r2SCAN+rVV10 run on alpha-cristobalite SiO₂ (101) surface carrying 4.9 × 10¹⁴ single silanols/cm², band of the skeletal bend at CH bonded to two C and Hf (mixed with the bend of CH bonded to two C and Hf; skeletal bend at Hf bonded to 10 C, Cl and O; the higher in wavenumber of 2 such; 4 modes per cell) at the reacting site after the step O-H* + HfCp2Cl2 → O-Hf(C5H5)2Cl* + HCl, supercell cross-section 1.6 nm² (remark: not checked against measurements; the product may have lower forms) finished: infrared intensity (per cell, field normal to the surface) = 1.7 km/mol
PBEsol run on β-Si3N4(0001) with 6.0 NH2 and 6.0 NH per nm², band of the Si-N stretch of NH2 bonded to Si (3 modes per cell) at the reacting site after the step N-H* + HfBr4 → N-HfBr3* + HBr, 1.5 nm² cell (remark: not checked against measurements; the product may have lower forms; less sure, as it couples to atoms that were held; rough, from few k-points) finished: infrared intensity (per cell, summed over both in-plane directions) = 290 km/mol
r2SCAN+rVV10 run on silicon (001) (clean, 2x1 reconstruction), band of the wag of GeH2 bonded to Ge (mixed with the wag of H bonded to Ge and Si; the higher in wavenumber of 2 such; one mode per cell) at the reacting site after the step Ge2H6(g) → Ge2H5* + H* (at the two atoms of one dimer (bare Si and bare Ge)), supercell cross-section 2.4 nm² (remark: not checked against measurements; the product may have lower forms) finished: infrared intensity (per cell, field normal to the surface) = 21 km/mol
r2SCAN+rVV10 run on hydroxylated (1̄11) surface of monoclinic HfO₂ with 2.3 terminal OH/nm² and 2.3 bridging OH/nm², band of the C-H stretch of CH3 bonded to Al and Hf (the higher in wavenumber of 2 such; one mode per cell) at the reacting site after the step O-H* + AlMe3 → O-AlMe2* + CH4, supercell cross-section 1.3 nm² (remark: not checked against measurements; the product may have lower forms) finished: infrared intensity (per cell, field normal to the surface) = 15 km/mol
PBEsol run on bare Mo(110), band of the C-H stretch of CH3 bonded to Al and Mo (the lower in wavenumber of 2 such; one mode per cell) at the reacting site after the step AlMe3 → AlMe2* + Me*, 1.1 nm² cell (remark: not checked against measurements; the product may have lower forms) finished: infrared intensity (per cell, field normal to the surface) = 0.9 km/mol
rev-vdW-DF2 run on bare Ir(111), band of the Ir-F stretch of F bonded to Ir (one mode per cell) at the reacting site before the step F* + H* → HF (earlier: HF dissociates at a bond to H), 1.0 nm² cell (remark: not checked against measurements) finished: infrared intensity (per cell, field normal to the surface) = 18 km/mol
PBEsol run on InGaZnO₄ (amorphous, surface OH: 6.9 nm⁻²), band of the O-H stretch of OH bonded to two Zn (one mode per cell) at the reacting site after the step O-H* + O-SiH2(NHtBu)* → (O)2SiH2* + tBuNH2 (earlier: SiH2(NHtBu)2 binds at O-H and loses NHtBu as tBuNH2), supercell cross-section 1.2 nm² (remark: not checked against measurements; one small patch, and a learned potential made the glass; the product may have lower forms; rough, from few k-points) finished: infrared intensity (per cell, summed over both in-plane directions) = 100 km/mol